crystal & symmetry & case & method & remark & result \\
\hline
4H-SiC & P63mc & O on C's site next to interstitial H, on the quasi-cubic site of C, net spin 1 μB at charge 0 and 0 μB at charge -1, in a metastable form at charge 0 & r²SCAN & one vibration describes it poorly; one charge would lose its carrier to a band; such values missed their lab check & Huang–Rhys factor on the q = 0 potential energy surface, starting from the q = -1 structure 29; effective phonon frequency ħΩ for charge state 0 in the 0/-1 configuration coordinate diagram 48 meV; effective phonon frequency ħΩ for charge state -1 in the 0/-1 configuration coordinate diagram 49 meV; free-to-bound emission linewidth at 0 K (hole capture in charge state -1) 0.42 eV \\
c-Si & - & gold at a substitutional site paired with interstitial silicon, μ$_{tot}$(q = +1) = 0 μB, μ$_{tot}$(q = 0) = 1 μB & DD-r2SCAN & it has rearranged away from the named sites; one charge is never the lowest (negative U); one vibration describes it poorly; such values missed their lab check & Huang–Rhys factor on the q = +1 potential energy surface, starting from the q = 0 structure 31; effective phonon frequency ħΩ for charge state +1 in the +1/0 configuration coordinate diagram 6 meV; effective phonon frequency ħΩ for charge state 0 in the +1/0 configuration coordinate diagram 8 meV \\
α-quartz SiO$_{2}$ & P3$_{2}$21 & carbon replacing oxygen paired with lithium at an interstitial site, spin magnetic moments of 1 and 2 μB in charge states +2 and +1, respectively, metastable in charge state +1 & HISS & one charge is never the lowest (negative U); the pair isn't bound at some charges; one vibration describes it poorly; such values missed their lab check & Huang–Rhys factor on the q = +2 potential energy surface, starting from the q = +1 structure 58; effective phonon frequency ħΩ for charge state +2 in the +2/+1 configuration coordinate diagram 33 meV; effective phonon frequency ħΩ for charge state +1 in the +2/+1 configuration coordinate diagram 21 meV; free-to-bound emission linewidth at 0 K (hole capture in charge state +1) 0.51 eV \\
InGaZnO$_{4}$ & P2/m & nitrogen replacing oxygen paired with tin replacing indium, with cation ordering, the In site having 6 O at 2.19 Å on average and the O site 1 Ga + 3 In at 2.15 Å on average, spin moment 1 μB at charge +3 and 2 μB at charge +2, metastable form taken at charge +2 & HISS & it has rearranged away from the named sites; one charge is never the lowest (negative U); the pair isn't bound at some charges; one vibration describes it poorly; such values missed their lab check & Huang–Rhys factor on the q = +3 potential energy surface, starting from the q = +2 structure 64; effective phonon frequency ħΩ for charge state +3 in the +3/+2 configuration coordinate diagram 22 meV; effective phonon frequency ħΩ for charge state +2 in the +3/+2 configuration coordinate diagram 19 meV; free-to-bound emission linewidth at 0 K (hole capture in charge state +2) 0.43 eV \\
wurtzite GaN & - & fluorine replacing nitrogen paired with sulfur replacing nitrogen, spin magnetic moments of 0 and 1 μB in charge states +3 and +2, respectively, metastable in charge state +3 & DD-r2SCAN & one charge is never the lowest (negative U); the pair isn't bound at some charges; one vibration describes it poorly; such values missed their lab check & Huang–Rhys factor on the q = +3 potential energy surface, starting from the q = +2 structure 52; effective phonon frequency ħΩ for charge state +3 in the +3/+2 configuration coordinate diagram 27 meV; effective phonon frequency ħΩ for charge state +2 in the +3/+2 configuration coordinate diagram 30 meV; free-to-bound emission linewidth at 0 K (hole capture in charge state +2) 0.48 eV \\
alpha-Al$_{2}$O$_{3}$ & R$\bar{3}$c & nitrogen at an interstitial site, μ$_{tot}$(q = +1) = 2 μB, μ$_{tot}$(q = 0) = 1 μB & HISS & the same atoms are lower as another defect; one vibration describes it poorly; such values missed their lab check & Huang–Rhys factor on the q = +1 potential energy surface, starting from the q = 0 structure 24; effective phonon frequency ħΩ for charge state +1 in the +1/0 configuration coordinate diagram 63 meV; Huang–Rhys factor on the q = 0 potential energy surface, starting from the q = +1 structure 30; effective phonon frequency ħΩ for charge state 0 in the +1/0 configuration coordinate diagram 74 meV; free-to-bound emission linewidth at 0 K (hole capture in charge state 0) 0.65 eV \\
β-Si$_{3}$N$_{4}$ & - & hydrogen at an interstitial site paired with hydrogen at an interstitial site, μ$_{tot}$(q = +2) = 0 μB, μ$_{tot}$(q = +1) = 1 μB & DD-r2SCAN & one charge is never the lowest (negative U); the pair isn't bound at some charges; one vibration describes it poorly; such values missed their lab check & Huang–Rhys factor on the q = +2 potential energy surface, starting from the q = +1 structure 33; effective phonon frequency ħΩ for charge state +2 in the +2/+1 configuration coordinate diagram 140 meV; effective phonon frequency ħΩ for charge state +1 in the +2/+1 configuration coordinate diagram 80 meV \\
HfZrO4 & Pc & Mg on Hf's site next to interstitial H, net spin 1 μB at charge -2 and 0 μB at charge -3 & HSE06 & one charge is never the lowest (negative U); the pair isn't bound at some charges; one vibration describes it poorly; from an extrapolated curve; such values missed their lab check & Huang–Rhys factor on the q = -3 potential energy surface, starting from the q = -2 structure 67 \\
monoclinic Ga$_{2}$O$_{3}$ & - & gold replacing gallium, Ga site surrounded by 6 O atoms averaging 2.00 Å away, m$_{tot}$(q = -1) = 1 μB, m$_{tot}$(q = -2) = 0 μB & HISS & it has rearranged away from the named sites; one vibration describes it poorly; such values missed their lab check & Huang–Rhys factor on the q = -1 potential energy surface, starting from the q = -2 structure 120; effective phonon frequency ħΩ for charge state -1 in the -1/-2 configuration coordinate diagram 13 meV; Huang–Rhys factor on the q = -2 potential energy surface, starting from the q = -1 structure 140; effective phonon frequency ħΩ for charge state -2 in the -1/-2 configuration coordinate diagram 13 meV \\
ZrSiO4 & I41/amd & N on O's site, net spin 0 μB at charge +1 and 1 μB at charge 0 & DD-r2SCAN & one charge is never the lowest (negative U); the same atoms are lower as another defect; a lower electronic state was found; one vibration describes it poorly; such values missed their lab check & Huang–Rhys factor on the q = +1 potential energy surface, starting from the q = 0 structure 28; effective phonon frequency ħΩ for charge state +1 in the +1/0 configuration coordinate diagram 78 meV; Huang–Rhys factor on the q = 0 potential energy surface, starting from the q = +1 structure 130; effective phonon frequency ħΩ for charge state 0 in the +1/0 configuration coordinate diagram 39 meV \\
Cu$_{2}$O & Pn$\bar{3}$m & chlorine replacing oxygen, μ$_{tot}$(q = +1) = 0 μB, μ$_{tot}$(q = 0) = 1 μB & r²SCAN & it has rearranged away from the named sites; one charge is never the lowest (negative U); one vibration describes it poorly; one charge would lose its carrier to a band; such values missed their lab check & Huang–Rhys factor on the q = +1 potential energy surface, starting from the q = 0 structure 6.8; effective phonon frequency ħΩ for charge state +1 in the +1/0 configuration coordinate diagram 15 meV; effective phonon frequency ħΩ for charge state 0 in the +1/0 configuration coordinate diagram 18 meV \\
bixbyite In$_{2}$O$_{3}$ & Ia$\bar{3}$ & magnesium replacing indium paired with an indium vacancy defect, 6-fold O-coordinated In site (mean distance 2.18 Å) and 6-fold O-coordinated In site (mean distance 2.19 Å), total magnetic moment 0 μB for q = -2 and 1 μB for q = -3, metastable configuration for q = -2 & DD-r2SCAN & one charge is never the lowest (negative U); a lower electronic state was found; the pair isn't bound at some charges; one vibration describes it poorly; from an extrapolated curve; such values missed their lab check & Huang–Rhys factor on the q = -3 potential energy surface, starting from the q = -2 structure 120 \\